* the product complex of the gas-phase ligand exchange WCl5 + Zn(C2H5)2 → W(C2H5)Cl4 + Zn(C2H5)Cl, doublet: ωB97X-V r_W–H (extra reactant–reactant bond) 2.27 Å, Mayer bond order of the additional W–H bond between the two reactants 0.16, Cl–Zn bond length for the shorter additional bond between the two reactants 2.46 Å, bond order (Mayer) of the shorter extra chlorine–zinc bond joining the two reactants 0.40, length of the longer additional bond between the reactants (Cl-Zn) 2.57 Å, Cl-Zn Mayer bond index for the longer of the additional bonds between the reactant fragments 0.29
* gas-phase abstraction WH2Cp2 + Cl → WHCp2 + HCl: ωB97X-D3(BJ) reacting W-H bond length in reactant 1 1.70 Å, MBO(W–H) for the reacting bond in the first reactant 0.90, Hirshfeld atomic charge on tungsten in reactant 1 0.17 e
* the gas-phase abstraction WH2Cp2 + OH → WHCp2 + H2O: ωB97X-D3(BJ) reacting W-H bond length in reactant 1 1.70 Å, MBO(W–H) for the reacting bond in the first reactant 0.90, Hirshfeld atomic charge on tungsten in reactant 1 0.17 e
* gas-phase abstraction WH2Cp2 + CH3 → WHCp2 + CH4: ωB97X-D3(BJ) reacting W-H bond length in reactant 1 1.70 Å, MBO(W–H) for the reacting bond in the first reactant 0.90, Hirshfeld atomic charge on tungsten in reactant 1 0.17 e
* ligand-exchange pathway from WOCl4 + Si2H6 to WH(O)Cl3 + SiH3SiH2Cl in the gas phase: ωB97X-D3(BJ) length of the new tungsten–hydrogen bond in the first reaction product 1.69 Å, Mayer bond index for the W-H bond formed in the first product 0.91, Hirshfeld charge of W in the first product 0.64 e, Si-Cl distance (new bond, second product) 2.06 Å, Si–Cl Mayer bond order in the second product (new bond) 1.11, Hirshfeld net atomic charge on the silicon atom at the site of reaction in the second product 0.25 e
* the gas-phase ligand exchange WOCl4 + BH3 → WH(O)Cl3 + BH2Cl: ωB97X-D3(BJ) length of the new tungsten–hydrogen bond in the first reaction product 1.69 Å, Mayer bond index for the W-H bond formed in the first product 0.91, Hirshfeld charge of W in the first product 0.64 e
* gaseous WH2F4⁻, doublet, anion of: tetrafluorodihydridotungsten: ωB97X-D3(BJ) center-to-ligand W-H separation 1.697 Å, center-to-ligand W-F separation 1.932 Å, smallest F–W–F bond angle 88 deg, largest fluorine–tungsten–fluorine bond angle 171 deg, smallest F–W–H bond angle 80 deg, maximum F–W–H valence angle 144 deg
* the gas-phase ligand exchange WBr5 + BH3 → WHBr4 + BH2Br: ωB97X-D3(BJ) length of the new tungsten–hydrogen bond in the first reaction product 1.67 Å, Mayer bond index for the W-H bond formed in the first product 0.91, Hirshfeld charge of W in the first product 0.38 e, B-Br distance (new bond, second product) 1.89 Å, B–Br Mayer bond order in the second product (new bond) 1.34, B Hirshfeld charge (product 2) 0.15 e
* the reactant complex of the gas-phase insertion WH2Cp2 + SiH2 → WH(SiH3)Cp2, singlet: ωB97X-D3(BJ) W–H distance (bond broken in the reaction) 1.74 Å, Mayer bond index of the W-H bond that the reaction cleaves 0.61, W–Si separation for the bond created by the reaction 2.97 Å, Mayer bond order of the W–Si bond formed in the reaction 0.52, Si–H separation for the bond created by the reaction 1.80 Å, Mayer bond order of the Si–H bond formed in the reaction 0.31
* ligand-exchange pathway from WOCl4 + AlH3 to WH(O)Cl3 + AlH2Cl in the gas phase: ωB97X-D3(BJ) length of the new tungsten–hydrogen bond in the first reaction product 1.69 Å, Mayer bond index for the W-H bond formed in the first product 0.91, Hirshfeld charge of W in the first product 0.64 e, Al-Cl distance (new bond, second product) 2.10 Å, Al–Cl Mayer bond order in the second product (new bond) 1.18, Al Hirshfeld charge (product 2) 0.52 e
* ligand-exchange pathway from WO2Cl2 + Si2H6 to WH(O)2Cl + SiH3SiH2Cl in the gas phase: ωB97X-D3(BJ) length of the new tungsten–hydrogen bond in the first reaction product 1.72 Å, Mayer bond index for the W-H bond formed in the first product 0.97, Hirshfeld charge of W in the first product 0.77 e, Si-Cl distance (new bond, second product) 2.06 Å, Si–Cl Mayer bond order in the second product (new bond) 1.11, Hirshfeld net atomic charge on the silicon atom at the site of reaction in the second product 0.25 e
* ligand-exchange pathway from WO2Cl2 + BH3 to WH(O)2Cl + BH2Cl in the gas phase: ωB97X-D3(BJ) length of the new tungsten–hydrogen bond in the first reaction product 1.72 Å, Mayer bond index for the W-H bond formed in the first product 0.97, Hirshfeld charge of W in the first product 0.77 e
* gaseous WHF4⁺, singlet, cation of: tetrafluorohydridotungsten: ωB97X-D3(BJ) W–H distance 1.669 Å, shortest center-to-ligand W-F distance 1.780 Å, largest W–F separation between centre and ligand 1.799 Å, smallest F–W–F bond angle 95 deg, largest fluorine–tungsten–fluorine bond angle 159 deg, smallest F–W–H bond angle 79 deg
* gaseous WH2Cl2, name: dichlorodihydridotungsten: ωB97X-D3(BJ) center-to-ligand W-H separation 1.692 Å, center-to-ligand W-Cl separation 2.244 Å, θ(Cl–W–Cl) 121 deg, smallest Cl–W–H bond angle 108 deg, maximum Cl–W–H valence angle 109 deg, θ(H–W–H) 99 deg
* transition state of the gas-phase ligand exchange WH2Cp2 + SiH2Cl2 → WHCp2Cl + SiH3Cl, singlet path: ωB97X-D3(BJ) length of the breaking W–H bond 2.23 Å, Mayer bond order of the breaking W–H bond 0.24, length of the breaking Si–Cl bond 2.48 Å, Mayer bond order of the breaking Si–Cl bond 0.48, forming W–Cl bond length 3.06 Å, Mayer bond order (MBO) of the W–Cl bond being formed 0.41
* gaseous WH2F⁻, quintet, anion of: fluorodihydridotungsten: ωB97X-D3(BJ) center-to-ligand W-H separation 1.781 Å, W–F distance 2.006 Å, ∠F–W–H 137 deg, θ(H–W–H) 86 deg